DFT results

crystal & space group & system & experiment & functional & remark & result \\
\hline
Si6CSn3Ge2 & C2 & - & - & rSCAN & doubtful: it includes the strain energy of another functional's geometry & energy of mixing from Si6CGe5 and Si6CSn5 in the C2 structure 57.30 meV/atom \\
ilmenite NiTiO3 & - & substitutional gold on the titanium site, 1 in 8 & - & HSE06 & doubtful & computed widest gap near the Fermi level 1.151 eV \\
MgAlInSnO6 & R3 & - & - & r2SCAN & - & volume 10.9 Å³/atom \\
Ca4MgAg & P4/mmm, tetragonal & neutral silver self-interstitial, 24-atom cell, from the pure elements & - & PET-MAD-S 1.6 (machine-learned potential) & - & formation energy 0.10 eV \\
C15 Laves phase TaV2 & - & - & a = 7.16 Å (MgCu2 type, neutron diffraction) & PBEsol & - & lattice constant a 7.050 Å \\
TiCuSb & I4/mmm & neutral Cu vacancy, 30-atom cell, from the pure elements & - & r2SCAN & - & formation energy 0.23 eV \\
ScBiSb2S3Te3 & Pm, monoclinic & - & - & r2SCAN+D3(BJ) & - & hole mass (harmonic mean over directions) 0.390 m_e; energy of mixing from Bi2Sb2S3Te3 and Sc2Sb2S3Te3 in the Pm structure -9.499 meV/atom \\
Ni3P & - & slab cut parallel to the (001) plane, about 10 Å thick & - & HISS & - & work function 4.35 eV \\